Simulation summary

- Hf5Al in P-62m: r2SCAN meta-GGA lattice parameter a 5.425 Å, lattice constant c 4.956 Å, density ρ 12.09 g/cm3, mean distance to the closest neighbouring atom 3.039 Å, mean nearest-neighbour (NN) distance of hafnium for a coordination number of 12 3.105 Å
- CdO in Fm-3m: PET-OMat-S (machine-learned potential) Hill shear modulus 42.26 GPa, polycrystalline Young's modulus (Hill) 113.7 GPa, C11 174.8 GPa, C12 96.48 GPa, C44 44.48 GPa, isotropic Poisson ratio (VRH) 0.345
- CsMnBr3 in P63/mmc, neutral vacancy on the bromine sublattice (V_Br), 30-site supercell: WC (remark: not the ground state) total spin moment per cell 29 μ_B, largest atomic spin magnetic moment 4.402 μ_B
- Zr5FeSb3 in P63/mcm, nickel atom occupying an iron lattice site (Ni_Fe), sublattice concentration 1/4: r2SCAN meta-GGA density of states N(E) averaged over approximately EF ± 0.4 eV 0.604 states/eV per atom, spin polarization around the Fermi energy 3.67 %, total spin moment per cell 5.128 μ_B, largest atomic spin magnetic moment 2.461 μ_B
- Rb2LiCrI6, thin (10-10)-oriented layer, about 14 Å thick, orientation given in the ordered crystal's axes, with bromine in place of the outermost iodine: HSE06 hybrid DFT ionisation energy 5.8 eV
- Sc4Os7Ge6 in Im-3m: r2SCAN meta-GGA density of states N(E) averaged over approximately EF ± 0.4 eV 0.711 states/eV per atom
- Cr2Ga2SeS5 in Cm: r2SCAN+rVV10 mean nearest-neighbour (NN) distance of selenium for a coordination number of 3 2.443 Å, mean nearest-neighbour (NN) distance of sulfur for a coordination number of 3 2.369 Å
- BaCa in P4/nmm, (100) facet, slab thickness = 9.3 Å: r2SCAN meta-GGA density of states N(E) averaged over approximately EF ± 0.2 eV 1.342 states/eV per atom